| Formula | System | Method | Remark | Core-level W 4f7/2 binding energy (from the Fermi level, calibrated to one measured line) [eV] | Core-level W 4f7/2 binding-energy shift (relative to the substrate's own line) [eV] |
|---|---|---|---|---|---|
| clean W(110) | surface W atom (bonded to 10 W, and to 2 C of the adsorbate; level with the adsorbate-free surface's top heavy atom) beside intact adsorbed W(CO)6, adsorbed at a surface density of 0.88 × 10¹⁴ per cm² | PBEsol ΔSCF on r²SCAN+rVV10 geometries | its lab check passed, but had no case like this; partly dissociated, with a bond stretched by over 18%; at best metastable, as a reacted form is lower | 31.08 | -0.31 |